At the r²SCAN+SOC level, Sc₄AgZn₂In in R-3m, no. 166 shows an electronic density of states near the Fermi level (within about 0.4 eV) of 0.755 states/eV per atom. At the PBEsol level, Ta₃Mo₁₃ in Amm2, no. 38 shows an electronic density of states near the Fermi level (within about 0.4 eV) of 0.530 states/eV per atom.